Computed values

Al3CuSc3Ge2 (P-62m) by DFT (r2SCAN) => crystallographic density Dx 4.56 g/cm³, decomposition energy (negative if stable) -32 meV/atom, E_coh per atom 4.52 eV/atom, D(EF) 0.43 per eV per atom